Relaxed structures from a DFT study of Zn on Si's site at the Lomer edge dislocation in Si (Fd-3m)

They can include metastable forms and reference structures, such as a clean host or a free molecule. Learned potentials proposed many of the starting structures, and made any amorphous part.

The defect in the dipole's cell (Si559Zn), relaxed in r2SCAN:
560
Lattice="19.118 -19.3038 -1.9265 19.1181 19.3038 1.9234 0 0 15.3992" pbc="T T T"
Si 19.204 -17.248 -0.002
Si 21.219 -15.862 -0.003
Si 17.392 -15.843 -0.002
Si 15.894 -11.685 -0.003
Si 19.633 -11.734 -0.005
Si 23.474 -11.721 -0.005
Si 12.123 -11.568 -0.001
Si 25.452 -10.351 -0.007
Si 14.049 -10.301 0
Si 17.783 -10.319 -0.004
Si 21.555 -10.333 -0.007
Si 8.274 -6.477 0.002
Si 12.113 -6.476 0.002
Si 15.822 -6.313 0
Si 19.532 -6.184 -0.005
Si 23.414 -6.124 -0.017
Si 27.375 -5.99 -0.018
Si 31.292 -6.039 0.008
Si 10.194 -5.24 0.001
Si 6.492 -5.026 0.001
Si 13.896 -5.024 0.001
Si 17.575 -4.812 -0.001
Si 21.399 -4.786 -0.008
Si 25.315 -4.667 -0.036
Si 33.355 -4.744 -0.002
Si 29.365 -4.555 -0.027
Si 9 -1.244 0
Si 11.381 -1.244 0.001
Si 5.414 -0.764 0.001
Si 14.964 -0.762 -0.001
Si 1.547 -0.709 0
Si 18.83 -0.702 -0.001
Si 35.914 -0.669 -0.003
Si 22.701 -0.649 0
Si 26.587 -0.588 0.005
Si 31.975 -0.558 -0.011
Si 18.853 -18.592 1.924
Si 17.583 -14.486 1.922
Si 21.399 -14.49 1.922
Si 19.534 -13.103 1.92
Si 23.398 -13.126 1.92
Si 15.825 -12.999 1.922
Si 10.193 -9.021 1.927
Si 14.045 -9.019 1.927
Si 17.783 -8.983 1.921
Si 21.558 -8.938 1.914
Si 25.458 -8.912 1.915
Si 29.314 -8.911 1.918
Si 8.263 -7.752 1.927
Si 12.124 -7.752 1.927
Si 15.891 -7.627 1.926
Si 19.628 -7.554 1.919
Si 23.479 -7.543 1.91
Si 27.381 -7.453 1.906
Si 10.192 -3.994 1.926
Si 6.583 -3.723 1.926
Si 13.8 -3.723 1.925
Si 17.38 -3.456 1.923
Si 21.209 -3.423 1.921
Si 25.168 -3.317 1.919
Si 33.471 -3.343 1.922
Si 29.316 -3.101 1.91
Si 8.504 -2.478 1.925
Si 11.879 -2.478 1.926
Si 4.988 -2.098 1.926
Si 15.393 -2.095 1.923
Si 19.19 -2.047 1.922
Si 23.055 -2.008 1.918
Si 35.576 -2.021 1.923
Si 27.057 -1.854 1.942
Si 31.575 -1.896 1.921
Si 7.939 1.9 1.924
Si 12.441 1.9 1.924
Si 3.941 2.025 1.925
Si 16.44 2.026 1.924
Si 20.297 2.059 1.924
Si 24.081 2.102 1.929
Si 34.527 2.095 1.92
Si 27.624 2.459 1.922
Si 30.997 2.456 1.914
Si 10.189 3.118 1.923
Si 6.045 3.349 1.923
Si 14.336 3.347 1.924
Si 18.283 3.44 1.924
Si 22.108 3.467 1.93
Si 25.704 3.706 1.924
Si 32.918 3.707 1.92
Si 29.314 3.978 1.923
Si 8.259 7.497 1.922
Si 12.129 7.492 1.923
Si 16.036 7.571 1.924
Si 19.877 7.561 1.923
Si 23.613 7.616 1.923
Si 27.379 7.737 1.924
Si 10.195 8.941 1.921
Si 14.06 8.938 1.923
Si 17.956 8.956 1.924
Si 21.725 8.979 1.925
Si 25.457 9.003 1.926
Si 29.312 9.004 1.925
Si 23.684 12.989 1.925
Si 16.123 13.134 1.927
Si 19.984 13.105 1.925
Si 18.123 14.495 1.925
Si 21.934 14.485 1.925
Si 19.204 -17.248 3.848
Si 21.219 -15.862 3.847
Si 17.393 -15.842 3.848
Si 15.893 -11.687 3.849
Si 19.632 -11.734 3.844
Si 23.473 -11.721 3.844
Si 25.451 -10.352 3.841
Si 17.782 -10.32 3.847
Si 21.555 -10.334 3.841
Si 15.821 -6.312 3.849
Si 19.527 -6.188 3.845
Si 23.398 -6.154 3.841
Si 27.355 -6.02 3.841
Si 31.278 -6.031 3.844
Si 13.894 -5.025 3.85
Si 17.573 -4.814 3.847
Si 21.393 -4.798 3.843
Si 25.29 -4.727 3.837
Si 33.343 -4.739 3.847
Si 29.319 -4.559 3.838
Si 9 -1.244 3.85
Si 14.968 -0.762 3.848
Si 18.838 -0.705 3.847
Si 22.714 -0.662 3.846
Si 35.91 -0.668 3.847
Si 31.969 -0.548 3.846
Si 7.545 0.548 3.849
Si 12.834 0.548 3.849
Si 3.606 0.671 3.85
Si 16.775 0.671 3.848
Si 20.652 0.713 3.846
Si 24.527 0.768 3.849
Si 34.101 0.765 3.847
Si 10.191 4.581 3.848
Si 6.171 4.749 3.848
Si 14.212 4.746 3.849
Si 18.105 4.81 3.849
Si 25.607 5.012 3.848
Si 33.017 5.012 3.845
Si 29.312 5.227 3.848
Si 8.231 6.047 3.846
Si 12.152 6.044 3.848
Si 16.106 6.17 3.849
Si 23.681 6.303 3.85
Si 27.393 6.462 3.85
Si 31.235 6.463 3.849
Si 17.959 10.346 3.85
Si 22.121 15.843 3.849
Si 18.298 15.867 3.849
Si 20.313 17.251 3.849
Si 12.12 -11.573 3.856
Si 14.046 -10.304 3.854
Si 8.272 -6.476 3.852
Si 12.111 -6.476 3.851
Si 10.192 -5.24 3.851
Si 6.49 -5.026 3.851
Si 11.381 -1.244 3.85
Si 5.412 -0.764 3.85
Si 1.544 -0.709 3.85
Si 26.66 -0.546 3.866
Si 28.123 1.241 3.855
Si 30.506 1.237 3.851
Si 21.916 4.821 3.852
Si 19.969 6.199 3.851
Si 21.727 10.315 3.85
Si 25.458 10.287 3.851
Si 14.065 10.367 3.853
Si 16.044 11.732 3.85
Si 19.884 11.737 3.85
Si 23.616 11.676 3.85
Si 12.146 11.819 3.851
Si 18.853 -18.592 5.773
Si 17.583 -14.486 5.773
Si 21.399 -14.49 5.772
Si 19.534 -13.102 5.771
Si 23.398 -13.125 5.77
Si 15.825 -12.999 5.776
Si 10.192 -9.019 5.777
Si 14.045 -9.016 5.776
Si 17.781 -8.983 5.772
Si 21.552 -8.947 5.768
Si 25.453 -8.921 5.769
Si 29.313 -8.915 5.77
Si 8.262 -7.752 5.777
Si 12.123 -7.752 5.776
Si 15.89 -7.626 5.774
Si 19.625 -7.557 5.77
Si 23.47 -7.56 5.766
Si 27.378 -7.467 5.768
Si 10.191 -3.993 5.775
Si 6.582 -3.723 5.776
Si 13.8 -3.723 5.774
Si 17.381 -3.457 5.772
Si 21.21 -3.429 5.769
Si 25.164 -3.334 5.764
Si 33.469 -3.343 5.773
Si 29.319 -3.109 5.771
Si 8.503 -2.478 5.775
Si 11.879 -2.478 5.775
Si 4.987 -2.098 5.775
Si 15.395 -2.096 5.773
Si 19.192 -2.049 5.771
Si 23.055 -2.015 5.768
Si 35.574 -2.021 5.772
Si 27.063 -1.89 5.77
Si 31.574 -1.895 5.773
Si 7.938 1.899 5.774
Si 12.442 1.899 5.773
Si 3.941 2.025 5.774
Si 16.442 2.025 5.772
Si 20.301 2.055 5.771
Si 24.095 2.097 5.771
Si 34.527 2.097 5.772
Si 27.628 2.475 5.776
Si 31.004 2.471 5.777
Si 10.189 3.118 5.773
Si 6.045 3.349 5.773
Si 14.336 3.347 5.773
Si 18.285 3.438 5.772
Si 22.113 3.462 5.773
Si 25.704 3.714 5.777
Si 32.926 3.716 5.774
Si 29.319 3.989 5.779
Si 8.258 7.496 5.771
Si 12.128 7.492 5.772
Si 16.036 7.57 5.775
Si 19.874 7.565 5.775
Si 23.614 7.614 5.776
Si 27.379 7.734 5.777
Si 10.193 8.941 5.77
Si 14.06 8.935 5.776
Si 17.954 8.958 5.775
Si 21.726 8.978 5.776
Si 25.458 9.001 5.777
Si 29.312 9.002 5.777
Si 23.682 12.99 5.775
Si 16.115 13.136 5.774
Si 19.979 13.106 5.774
Si 18.116 14.496 5.774
Si 21.93 14.486 5.774
Si 19.203 -17.248 7.698
Si 21.219 -15.862 7.697
Si 17.392 -15.843 7.698
Si 15.893 -11.685 7.701
Si 19.631 -11.735 7.697
Si 23.473 -11.722 7.696
Si 12.122 -11.568 7.706
Si 25.452 -10.353 7.697
Si 14.047 -10.301 7.702
Si 17.782 -10.319 7.698
Si 21.554 -10.337 7.696
Si 8.272 -6.476 7.701
Si 12.111 -6.475 7.7
Si 15.821 -6.311 7.698
Si 19.527 -6.189 7.695
Si 23.396 -6.157 7.69
Si 27.355 -6.021 7.696
Si 31.278 -6.031 7.698
Si 10.191 -5.24 7.7
Si 6.49 -5.025 7.7
Si 13.894 -5.024 7.699
Si 17.573 -4.814 7.697
Si 21.393 -4.799 7.693
Si 25.288 -4.73 7.688
Si 33.342 -4.739 7.698
Si 29.319 -4.56 7.702
Si 9 -1.244 7.699
Si 11.381 -1.244 7.7
Si 5.412 -0.764 7.7
Si 14.967 -0.762 7.697
Si 1.544 -0.709 7.7
Si 18.837 -0.706 7.695
Si 22.712 -0.663 7.691
Si 35.91 -0.668 7.697
Si 26.656 -0.548 7.675
Si 31.97 -0.55 7.7
Si 7.545 0.548 7.699
Si 12.834 0.548 7.698
Si 3.606 0.671 7.699
Si 16.775 0.672 7.697
Si 20.65 0.714 7.696
Si 24.525 0.767 7.694
Si 34.101 0.764 7.697
Si 28.123 1.236 7.699
Si 30.506 1.235 7.701
Si 10.19 4.58 7.697
Si 6.171 4.749 7.697
Si 14.211 4.745 7.698
Si 18.105 4.808 7.697
Si 21.916 4.819 7.695
Si 25.607 5.008 7.705
Si 33.016 5.011 7.704
Si 29.306 5.217 7.713
Si 8.23 6.047 7.697
Si 12.151 6.044 7.697
Si 16.107 6.167 7.698
Si 19.969 6.197 7.697
Si 23.682 6.3 7.703
Si 27.392 6.46 7.706
Si 31.231 6.457 7.708
Si 17.956 10.347 7.7
Si 21.725 10.316 7.7
Si 25.457 10.288 7.701
Si 14.058 10.373 7.698
Si 16.04 11.735 7.699
Si 19.881 11.739 7.699
Si 23.614 11.677 7.699
Si 12.134 11.829 7.698
Si 22.12 15.843 7.699
Si 18.296 15.867 7.699
Si 20.312 17.251 7.698
Si 18.855 -18.593 9.623
Si 17.582 -14.486 9.623
Si 21.398 -14.491 9.622
Si 19.533 -13.103 9.622
Si 23.398 -13.126 9.621
Si 15.823 -13 9.625
Si 10.193 -9.018 9.627
Si 14.047 -9.015 9.626
Si 17.784 -8.982 9.623
Si 21.556 -8.942 9.621
Si 25.457 -8.914 9.622
Si 29.315 -8.912 9.622
Si 8.262 -7.751 9.626
Si 12.124 -7.75 9.625
Si 15.892 -7.624 9.624
Si 19.628 -7.555 9.62
Si 23.475 -7.551 9.62
Si 27.381 -7.455 9.631
Si 10.191 -3.993 9.625
Si 6.583 -3.723 9.625
Si 13.8 -3.722 9.623
Si 17.379 -3.456 9.62
Si 21.207 -3.424 9.615
Si 25.161 -3.326 9.605
Si 33.471 -3.344 9.624
Si 29.317 -3.105 9.632
Si 8.503 -2.478 9.624
Si 11.879 -2.478 9.625
Si 4.988 -2.098 9.625
Si 15.393 -2.095 9.622
Si 19.189 -2.047 9.621
Si 23.053 -2.009 9.618
Si 35.576 -2.021 9.622
Si 27.053 -1.866 9.597
Si 31.575 -1.897 9.625
Si 7.938 1.9 9.623
Si 12.441 1.899 9.623
Si 3.941 2.025 9.624
Si 16.439 2.025 9.621
Si 20.294 2.059 9.618
Si 24.079 2.1 9.613
Si 34.526 2.094 9.624
Si 27.619 2.438 9.639
Si 30.996 2.45 9.641
Si 10.189 3.118 9.623
Si 6.044 3.35 9.623
Si 14.335 3.348 9.623
Si 18.281 3.44 9.622
Si 22.106 3.466 9.618
Si 25.707 3.7 9.633
Si 32.916 3.705 9.629
Si 29.308 3.966 9.641
Si 8.258 7.495 9.622
Si 12.128 7.492 9.623
Si 16.037 7.569 9.621
Si 19.878 7.561 9.624
Si 23.613 7.615 9.626
Si 27.378 7.738 9.628
Si 10.193 8.94 9.624
Si 14.061 8.935 9.62
Si 17.956 8.955 9.623
Si 21.725 8.978 9.624
Si 25.457 9.003 9.626
Si 29.311 9.004 9.626
Si 23.682 12.99 9.624
Si 16.115 13.136 9.624
Si 19.979 13.106 9.624
Si 18.116 14.496 9.624
Si 21.93 14.486 9.624
Si 19.202 -17.248 11.548
Si 21.218 -15.863 11.547
Si 17.39 -15.844 11.548
Si 15.894 -11.685 11.549
Si 19.632 -11.734 11.547
Si 23.474 -11.721 11.546
Si 25.452 -10.352 11.546
Si 14.048 -10.301 11.55
Si 17.784 -10.318 11.547
Si 21.555 -10.334 11.546
Si 12.113 -6.475 11.55
Si 15.823 -6.311 11.548
Si 19.53 -6.185 11.544
Si 23.407 -6.135 11.543
Si 31.292 -6.041 11.534
Si 13.896 -5.023 11.549
Si 17.575 -4.811 11.546
Si 21.398 -4.788 11.543
Si 33.354 -4.744 11.547
Si 9 -1.244 11.549
Si 11.381 -1.245 11.55
Si 5.414 -0.764 11.549
Si 14.963 -0.762 11.547
Si 1.547 -0.709 11.549
Si 18.827 -0.703 11.544
Si 35.914 -0.669 11.547
Si 22.691 -0.649 11.535
Si 26.565 -0.601 11.524
Si 7.546 0.548 11.549
Si 12.832 0.549 11.548
Si 3.607 0.671 11.549
Si 16.769 0.673 11.547
Si 20.638 0.718 11.544
Si 24.521 0.767 11.528
Si 34.102 0.759 11.548
Si 10.191 4.58 11.548
Si 6.171 4.749 11.548
Si 14.212 4.745 11.548
Si 18.105 4.809 11.548
Si 8.231 6.047 11.548
Si 12.152 6.044 11.548
Si 16.106 6.17 11.548
Si 19.973 6.193 11.549
Si 23.681 6.3 11.55
Si 17.959 10.345 11.548
Si 21.726 10.315 11.549
Si 25.457 10.288 11.55
Si 14.065 10.366 11.543
Si 16.044 11.732 11.547
Si 19.883 11.738 11.548
Si 23.615 11.677 11.549
Si 12.146 11.818 11.544
Si 22.121 15.843 11.549
Si 18.298 15.867 11.549
Si 20.313 17.251 11.548
Si 12.122 -11.568 11.551
Si 8.274 -6.476 11.551
Si 27.373 -5.993 11.554
Si 10.193 -5.239 11.55
Si 6.492 -5.025 11.55
Si 25.303 -4.685 11.555
Si 29.364 -4.558 11.569
Si 31.978 -0.561 11.559
Si 28.088 1.179 11.569
Si 30.483 1.203 11.56
Si 21.922 4.812 11.55
Si 25.606 5.008 11.554
Si 33.014 5.01 11.552
Si 29.304 5.219 11.558
Si 27.389 6.461 11.553
Si 31.229 6.457 11.552
Si 25.12 -3.243 13.443
Si 18.855 -18.593 13.473
Si 17.582 -14.487 13.472
Si 21.399 -14.491 13.471
Si 19.533 -13.104 13.471
Si 23.398 -13.126 13.47
Si 15.823 -13 13.472
Si 10.193 -9.018 13.476
Si 14.048 -9.015 13.474
Si 17.785 -8.98 13.471
Si 21.56 -8.937 13.469
Si 25.458 -8.911 13.469
Si 29.317 -8.909 13.47
Si 8.263 -7.751 13.476
Si 12.126 -7.75 13.475
Si 15.893 -7.624 13.473
Si 19.631 -7.552 13.469
Si 23.48 -7.54 13.467
Si 27.383 -7.455 13.468
Si 10.193 -3.994 13.475
Si 6.586 -3.724 13.476
Si 13.799 -3.724 13.474
Si 17.373 -3.458 13.472
Si 21.191 -3.419 13.467
Si 33.513 -3.348 13.473
Si 29.397 -3.083 13.469
Si 8.506 -2.478 13.474
Si 11.879 -2.477 13.475
Si 4.992 -2.098 13.475
Si 15.39 -2.093 13.473
Si 19.179 -2.042 13.471
Si 23.034 -1.991 13.466
Si 35.599 -2.027 13.472
Zn 27.235 -1.865 13.481
Si 31.621 -1.934 13.474
Si 7.939 1.9 13.474
Si 12.441 1.9 13.473
Si 3.941 2.025 13.474
Si 16.44 2.026 13.473
Si 20.297 2.058 13.472
Si 24.097 2.079 13.475
Si 34.524 2.093 13.472
Si 27.613 2.439 13.481
Si 30.989 2.449 13.477
Si 10.189 3.118 13.473
Si 6.045 3.349 13.473
Si 14.336 3.348 13.473
Si 18.283 3.439 13.473
Si 22.119 3.452 13.474
Si 25.701 3.701 13.477
Si 32.912 3.702 13.473
Si 29.302 3.965 13.478
Si 8.259 7.497 13.473
Si 12.129 7.492 13.473
Si 16.036 7.571 13.473
Si 19.877 7.561 13.473
Si 23.613 7.615 13.474
Si 27.379 7.738 13.476
Si 10.195 8.941 13.473
Si 14.06 8.938 13.473
Si 17.956 8.956 13.473
Si 21.725 8.979 13.474
Si 25.457 9.003 13.475
Si 29.312 9.005 13.475
Si 23.684 12.99 13.474
Si 16.123 13.134 13.471
Si 19.983 13.105 13.473
Si 18.123 14.495 13.473
Si 21.934 14.486 13.474
Si 7.546 0.548 15.399
Si 12.833 0.549 15.398
Si 3.607 0.671 15.399
Si 16.771 0.673 15.398
Si 20.643 0.717 15.398
Si 24.53 0.768 15.419
Si 34.101 0.76 15.397
Si 28.09 1.198 15.406
Si 30.482 1.208 15.397
Si 10.191 4.581 15.398
Si 6.171 4.749 15.397
Si 14.213 4.745 15.398
Si 18.106 4.809 15.398
Si 21.922 4.812 15.397
Si 25.606 5.009 15.398
Si 33.014 5.01 15.395
Si 29.306 5.22 15.397
Si 8.231 6.047 15.397
Si 12.153 6.044 15.398
Si 16.107 6.17 15.398
Si 19.974 6.194 15.398
Si 23.681 6.301 15.399
Si 27.39 6.461 15.399
Si 31.23 6.458 15.398
Si 17.959 10.346 15.398
Si 21.726 10.315 15.398
Si 25.457 10.288 15.399
Si 14.061 10.373 15.398
Si 16.044 11.734 15.398
Si 19.883 11.738 15.399
Si 23.615 11.677 15.399
Si 12.142 11.83 15.397
Si 22.128 15.842 15.399
Si 18.316 15.865 15.399
Si 20.323 17.25 15.398
